Calculated properties

compound; functional; F-H distance in the transition state (breaking bond) [Å]; magnitude of the transition state's imaginary frequency (rigid slab) [cm-1]; net Bader charge on the adsorbate in the transition state [e]; zero-point correction to the forward barrier [eV]
the reaction HF* → F* + H* on Mo(110); rev-vdW-DF2; 1.16; 936; -0.46; -0.12